DFT results

crystal; case; theory; remark; (+2/0) charge transition level above the a-InGaZnO4 VBM [eV]
O vacancy whose neighbors include 2 N in place of 2 O, near the interface of a-SiO2 on a-InGaZnO4; 1.3 Å into the amorphous InGaZnO4 from interface 1; TASK; "one site in one model; the glass itself may hold the carrier; includes a wider rearrangement of the stack; an unsure charge correction; the same calculation in HSE06 missed its lab check"; 0.71
Al_Ga point defect close to the interface of amorphous Al2O3 on amorphous InGaZnO4; 2.2 Å into the amorphous InGaZnO4 from interface 1; HISS; "one site in one model; includes a wider rearrangement of the stack; the same calculation in HSE06 missed its lab check"; 1.90